DFT results

* Al [Fm-3m], randomly placed Rh atoms on Al sites, 12.0 per 100 lattice sites: r2SCAN on PBEsol geometries N(EF) 0.34 states/(eV atom)
* O vacancy near the interface of amorphous Al2O3 on one-layer WSe2, 5.8 Å into the amorphous Al2O3 from interface 1, total charge +1, reaction: H in the O vacancy → the vacancy + H on a nearby anion: HSE06+D3(BJ) (remark: one path at one site in one model; not checked against measurements) barrier for the forward reaction 2.78 eV, reverse barrier 0.13 eV, ΔE_rxn 2.66 eV
* cubic OsAl [Pm-3m, no. 221], titanium at the osmium position, chemical-potential range limited by precipitation of the pure elements or by vacancies forming spontaneously, without other compounds as competing phases: r2SCAN (remark: not checked against measurements) defect formation energy of dissolved Ti, Os-rich chemical potentials, bulk Ti reference -0.26 eV, defect formation energy of dissolved Ti, Al-rich chemical potentials, bulk Ti reference -1.14 eV
* H_i near the a-La2O3/a-HfO2 interface, distance to interface 1 = 2.6 Å, in a-HfO2, CN(O) = 1 at q = +1, CN(Hf) = 1 and CN(La) = 2 at q = -1: HSE06 (remark: one site in one model; shallow levels aren't counted; its depth differs with its charge) most stable defect charge state with the Fermi energy at the amorphous La2O3 valence-band edge 1 e, q at EF = E_CBM of amorphous La2O3 -1 e